Calculated properties

[r2SCAN] NbIrPd [Cmcm]: mean Bader atomic volume of niobium = 12.1 Å³, mean Bader atomic volume of iridium = 18.9 Å³, mean Bader atomic volume of palladium = 15.8 Å³
[r2SCAN] Ti₃CS [Cmcm]: elastic stiffness constant C11 = 351 GPa, elastic stiffness constant C12 = 103 GPa, elastic stiffness constant C13 = 98.2 GPa, elastic stiffness constant C22 = 249 GPa, elastic stiffness constant C23 = 111 GPa, elastic stiffness constant C33 = 357 GPa